Calculated properties

c-indium oxide, H_{i}–C_{O} pair, charge 0, spin 1/2, about C1 symmetry, nucleus: In with 5 O at 2.14 to 2.22 Å and 1 C at 2.40 Å, 2.4 Å from the atom with the most spin / PBEsol on HSE06 geometries (remark: this charge is never the stable one) / ¹¹⁵In nuclear quadrupole coupling constant: -97.4 MHz / N↑ − N↓ in the atom's Voronoi cell: 0.009 electrons